| Compound | Case | Theory | Lattice constant a [Å] | Lattice constant b [Å] | Lattice constant c [Å] | Density [g/cm³] | Mean distance to the nearest neighbour [Å] | Shortest distance from Au to its first shell of neighbours [Å] | measured |
|---|---|---|---|---|---|---|---|---|---|
| epsilon-AuSn$_2$ | (001) biaxial strain, ε = -1.5% | PBE | 6.945 | 7.053 | 12.36 | 9.532 | 2.770 | 2.766 | AuSn2 (oP24, Pbca): a = 6.86 Å (on the paper's own axes); unstrained AuSn2 (ε, orthorhombic, Pbca): density 10.07 g/cm³ |